Computed values

tetragonal TiSiO4 (I-4m2)
functional: AM05
formation energy per atom: -2.82 eV per atom

tetragonal Pt4Ag intermetallic (I4/m)
functional: DFT-PBEsol
formation energy per atom: 0.04 eV per atom